First-principles data

Calculations on Pu2Ir3Zn (R-3m) with r2SCAN meta-GGA yield an Ir–Zn nearest-neighbor distance of 2.58 Å and a Pu–Ir nearest-neighbor distance of 2.99 Å.

Calculations on Pd$_4$AgAl (P4/mmm) with r2SCAN meta-GGA yield a cell volume per atom of 15.0 Å³ per atom.